First-principles data

Formula	Symmetry	System	Functional	Remark	Effective mass of electrons [m_e]	experiment
MnTiF6	R-3, #148	-	PBEsol	doubtful	2.94	-
SrCu2O2	I41/amd, #141	+1% (100) biaxial strain	HSE06	-	0.36	-
K6ZnCdH10	I-42m, #121	+2% (001) biaxial strain	r²SCAN	-	0.63	-
BaSrZrTiO6	F-43m, #216	+1.5% axial strain in the [001] direction	GLLB-SC	-	0.81	-
Sr2SBr2	R-3m, #166	-	r²SCAN+rVV10	-	0.73	-
Mg8TiSi3O16	Pm	-	SOGGA	-	0.64	-
Li2MgSnSe4	I-4, #82	-	HSE06	-	0.32	-
Ag2VPO6	C2/m, #12	-	HLE17	doubtful	4.86	-
C18H4F4N4S4	P-1	at 3 GPa	LDA	doubtful	1.58	-
ScWN3	R3c	-	vdW-DF3-opt1	-	0.58	-
C40H42	P-1, #2	-	mBEEF	-	3.58	-
MgMnTeO6	P312	at 6 GPa	r²SCAN	not the ground state	1.05	-
C9H11ClN2O	P-1, #2	-	r²SCAN+D3(BJ)	doubtful	5.14	-
CuAl3P2Se2	P-4m2, #115	-	PBEsol	-	0.40	-
InAlPAs	P3m1, #156	-	PBEsol	-	0.10	-
MgWN2	P63/mmc, #194	+2% biaxial (0001) strain at constant perpendicular cell length	HSE06	doubtful: two programs disagree under PBEsol	0.40	-
LaYO3	P-6m2	+0.8% biaxial strain in the (0001) plane	LDA	-	0.52	-
SrWO4	P2/c, #13	-	r²SCAN	doubtful	2.66	-
WO3	P-421m, #113	-0.8% axial strain in the [001] direction	r²SCAN	doubtful	0.39	unstrained WO3 (P21/c): electron mass 0.9 m_e (298 K, approximate value)
Cs2PbHgCl6	Fm-3m, #225	[111] axis strained by -3.6%, remaining dimensions unchanged	PBEsol	doubtful	0.26	-
Y4GaAlN6	C2/m, #12	lattice fixed to that of Y4GaScN6	PBEsol	-	0.32	-
SiAsS3	C2/m, #12	-	vdW-DF-cx	doubtful	0.59	-
La4Ti3O12	R-3, #148	-0.8% (0001) biaxial strain	PBEsol	-	1.63	-
Be4CdTe5	I-4m2, #119	-	r²SCAN	-	0.38	-